Compound	Space group	Case	Theory	Quadrupole coupling constant e²qQ/h of ⁴³Ca [MHz]	net spin within the atom's Voronoi cell [electrons]
wurtzite GaN	P63mc	Ca on Ga's site next to Mg on Ga's site, charge 0, spin 1, about C1 symmetry, nucleus: Ca with 4 N at 2.19 to 2.27 Å, part of the defect, 2.23 Å from the atom with the most spin	r2SCAN on HSE06 geometries	-2.40	0.077